compound & space group & case & theory & remark & electronic DOS in a window of about ±0.4 eV centered on the Fermi energy [states/eV per atom] \\
\hline
IrGa2 & P-62m & In substituting for Ga (12-fold site), 1 in 18 & DFT-PBEsol & - & 0.316 \\
ScHf$_4$N$_4$ & I4/m & - & r²SCAN+SOC & - & 0.330 \\
Ge$_9$Si$_2$C & P3m1 & $\mathrm{Bi_{Si}}$ center (site 2 of 2), 1 in 6 & DFT-HSE06 & - & 0.098 \\
RuTlOCl$_4$ & - & $\mathrm{Se_{Cl}}$ center in a sheet, 1 in 16 & HISS & - & 0.189 \\
Y$_4$Rh$_3$Pt & P4/mmm & $\mathrm{Al_{Pt}}$ center, 1 in 4 & DFT-PBEsol & - & 0.523 \\
Y$_5$AgZn$_2$ & Fmmm & $\mathrm{Ca_{Y}}$ center (15-fold site), 1 in 20 & HSE12 & - & 0.727 \\
Ti$_2$Pt$_3$S$_5$Se$_5$ & P3m1 & neutral $\mathrm{Va_{S}}$ center (site 3 of 5), 45-atom cell & DFT-r2SCAN & - & 0.300 \\
La$_4$PtAu$_3$Ge$_8$ & Cm & - & DFT-r2SCAN & doubtful & 0.320 \\
Cr6AlP & Pm-3 & - & DFT (LDA) & - & 0.698 \\
Ba$_2$MgGa$_7$ & P$\bar{4}$m2 & $\mathrm{Ag_{Mg}}$ center, 1 in 4 & r²SCAN+D3(BJ) & - & 0.284 \\
Si$_4$C$_3$Ge & Pmn2$_1$ & - & r²SCAN+SOC & - & 0.114 \\
NbO-type WN & - & neutral $\mathrm{H_{i}}$ center, 48-atom cell & DFT-r2SCAN & - & 0.259 \\